Calculated properties

Ta₄Mo [No. 166] (uniaxial strain ∥ [112̄0]: +2.25%) was studied in PBEsol, where its density of states within about 0.2 eV of the Fermi level equals 1.066 states/eV per atom, its energy relative to the unstrained cell equals 4.797 meV/atom and its uniaxial stress, positive in tension equals 4.046 GPa. Within PBEsol, AgCuAl₂ [No. 160] is found to have an elastic constant C33 of 226.1 GPa, an elastic constant C44 of 40.56 GPa, a Drude plasma energy (mean over directions) of 7.333 eV, a Drude plasma energy (in the basal plane) of 7.462 eV, a Drude plasma energy (along c) of 7.068 eV and a resistivity times mean free path, ρλ (mean over directions) of 9.254 10⁻¹⁶ Ω m². PbHgSTe [No. 8] was studied in HSE06 (remark: doubtful), where its calculated smallest direct gap equals 1.263 eV. Within MACE-MPA-0 (machine-learned potential), CaAg₃Ga₂ [No. 65] (remark: without LO-TO splitting) is found to have a highest zone-center phonon of 186 cm⁻¹. TaSe₂ [No. 166] (shear strain of +2.25% between the [11̄00] and [112̄0] directions) was studied in HSEsol+SOC, where its density of states within about 0.2 eV of the Fermi level equals 0.477 states/eV per atom and its mean Fermi velocity equals 5.687 10⁵ m/s. Ti₂WGe₂Si₄ [No. 21] was studied in PBEsol, where its volume equals 14.1 Å³ per atom. ordered Cd₀.₂₅Hg₀.₂₅Zn₀.₅Se [No. 156] (pressure: 2 GPa) was studied in PET-OMat-S (machine-learned potential), where its lowest optical phonon at the zone centre (negative if imaginary) equals 22.44 cm⁻¹. TaNb2C2 [P4/mbm] was studied in r²SCAN, where its density equals 10.70 g/cm³, its mean distance to the nearest neighbour equals 2.305 Å, its lattice constant a equals 6.175 Å, its lattice constant c equals 3.180 Å, its mean distance from Nb to its 4 nearest neighbours equals 2.393 Å and its mean distance from Ta to its 4 nearest neighbours equals 2.337 Å.